Calculated properties

tetragonal CsCuC2 (space group P4/mmm) | DFT-PBEsol | bulk elastic modulus 30 GPa
cubic W4PtGaS8 (space group F-43m) | DFT-r2SCAN | bulk elastic modulus 136 GPa